Calculated properties

| Crystal | Space group | Case | Method | Remark | Result |
|---|---|---|---|---|---|
| Ni₄PtHf | F-43m, #216 | - | PBEsol+DMFT | - | maximum long-time d-shell magnetic moment in the paramagnetic phase 0.149 μ_B; highest instantaneous on-site magnetic moment of the d electrons 1.026 μ_B |
| SrRuPF | P4/nmm | (100) surface, 8.0 Å film | PBEsol+DMFT | - | maximum long-time d-shell magnetic moment in the paramagnetic phase 0.137 μ_B; highest instantaneous on-site magnetic moment of the d electrons 1.430 μ_B; mass enhancement m*/m 1.136 |
| CoFe₅Si₂ | P-4m2, #115 | - | PBEsol+DMFT | - | maximum long-time d-shell magnetic moment in the paramagnetic phase 2.392 μ_B; highest instantaneous on-site magnetic moment of the d electrons 2.643 μ_B |
| Sn₆InNi₄ | I-42m, #121 | - | PBEsol+DMFT | - | maximum long-time d-shell magnetic moment in the paramagnetic phase 0.046 μ_B; highest instantaneous on-site magnetic moment of the d electrons 0.947 μ_B; mass enhancement m*/m 1.136 |
| L12 Pd₃V | - | palladium-site aluminum, 1 in 24 | PBEsol+DMFT | - | maximum long-time d-shell magnetic moment in the paramagnetic phase 2.001 μ_B; highest instantaneous on-site magnetic moment of the d electrons 2.567 μ_B |
| IrRu₂O₆ | - | slab model of the (0001) surface, about 8 Å thick ({111} on the underlying cubic axes), with S for the outermost O | PBEsol+DMFT | - | maximum long-time d-shell magnetic moment in the paramagnetic phase 0.280 μ_B; highest instantaneous on-site magnetic moment of the d electrons 1.546 μ_B; mass enhancement m*/m 1.253 |
| MgVO3 | Cmcm | Ti substituting for V, 1 in 6 | PBEsol+DMFT | - | maximum long-time d-shell magnetic moment in the paramagnetic phase 1.013 μ_B; highest instantaneous on-site magnetic moment of the d electrons 1.588 μ_B |
| cubic AlPt₃ | - | aluminum-site chromium, 1 in 8 | PBEsol+DMFT | - | maximum long-time d-shell magnetic moment in the paramagnetic phase 3.675 μ_B; highest instantaneous on-site magnetic moment of the d electrons 3.877 μ_B |
| VScF₆ | Fm-3m, #225 | neutral scandium-on-vanadium antisite, 32-atom cell | PBEsol+DMFT | - | maximum long-time d-shell magnetic moment in the paramagnetic phase 1.960 μ_B; highest instantaneous on-site magnetic moment of the d electrons 2.079 μ_B |
| Zr5MnSb2 | I4/mcm | - | PBEsol+DMFT | - | maximum long-time d-shell magnetic moment in the paramagnetic phase 1.233 μ_B; highest instantaneous on-site magnetic moment of the d electrons 2.362 μ_B; mass enhancement m*/m 1.468 |
| HMnNiO₃ | Cmc2₁, #36 | - | PBEsol+DMFT | - | maximum long-time d-shell magnetic moment in the paramagnetic phase 3.903 μ_B; highest instantaneous on-site magnetic moment of the d electrons 3.982 μ_B |
| Bi₂MnMgS₄Cl₂(010) surface | C2/m, #12 | 3.8 Å film | PBEsol+DMFT | not the ground state | maximum long-time d-shell magnetic moment in the paramagnetic phase 4.825 μ_B; highest instantaneous on-site magnetic moment of the d electrons 4.843 μ_B |
| RuTi₂ | Fmmm, #69 | - | PBEsol+DMFT | - | maximum long-time d-shell magnetic moment in the paramagnetic phase 0.118 μ_B; highest instantaneous on-site magnetic moment of the d electrons 1.623 μ_B; mass enhancement m*/m 1.151 |
| TiAl3-type Pt₃V | - | platinum-site gold (site 1 of 2), 1 in 24 | PBEsol+DMFT | - | maximum long-time d-shell magnetic moment in the paramagnetic phase 0.756 μ_B; highest instantaneous on-site magnetic moment of the d electrons 2.013 μ_B |
| NiLa₂S | Cmcm, #63 | - | PBEsol+DMFT | - | maximum long-time d-shell magnetic moment in the paramagnetic phase 0.055 μ_B; highest instantaneous on-site magnetic moment of the d electrons 1.012 μ_B; mass enhancement m*/m 1.094 |
| W₂VNbO₁₀ | C2, #5 | - | PBEsol+DMFT | - | maximum long-time d-shell magnetic moment in the paramagnetic phase 1.801 μ_B; highest instantaneous on-site magnetic moment of the d electrons 2.106 μ_B |
| Ga₄CoCa | Pmma, #51 | - | PBEsol+DMFT | - | maximum long-time d-shell magnetic moment in the paramagnetic phase 0.068 μ_B; highest instantaneous on-site magnetic moment of the d electrons 1.351 μ_B |
| V₂Al₂O₇(001) surface | C2/c, #15 | 4.8 Å film | PBEsol+DMFT | - | maximum long-time d-shell magnetic moment in the paramagnetic phase 0.995 μ_B; highest instantaneous on-site magnetic moment of the d electrons 1.569 μ_B |
| Zr3VS8 | R-3m | sheet, 2 layers | PBEsol+DMFT | - | maximum long-time d-shell magnetic moment in the paramagnetic phase 1.060 μ_B; highest instantaneous on-site magnetic moment of the d electrons 1.901 μ_B; mass enhancement m*/m 1.913 |
| GaMo₆Si | Pm-3, #200 | - | PBEsol+DMFT | - | maximum long-time d-shell magnetic moment in the paramagnetic phase 0.049 μ_B; highest instantaneous on-site magnetic moment of the d electrons 1.747 μ_B |
| wurtzite BeO | P6₃mc, #186 | beryllium-site nickel, 1 in 36 | PBEsol+DMFT | - | maximum long-time d-shell magnetic moment in the paramagnetic phase 1.877 μ_B; highest instantaneous on-site magnetic moment of the d electrons 1.912 μ_B |
| Cu₃AgNi₂ | P4/mmm, #123 | - | PBEsol+DMFT | - | maximum long-time d-shell magnetic moment in the paramagnetic phase 0.247 μ_B; highest instantaneous on-site magnetic moment of the d electrons 0.983 μ_B; mass enhancement m*/m 1.798 |
| Fe₁₃Ge₃ | Pm-3m, #221 | germanium-site lithium, 1 in 6 | PBEsol+DMFT | - | maximum long-time d-shell magnetic moment in the paramagnetic phase 2.283 μ_B; highest instantaneous on-site magnetic moment of the d electrons 2.560 μ_B |
| NiGdO₃(100) surface | Pnma, #62 | 8.2 Å film | PBEsol+DMFT | - | maximum long-time d-shell magnetic moment in the paramagnetic phase 0.927 μ_B; highest instantaneous on-site magnetic moment of the d electrons 1.394 μ_B |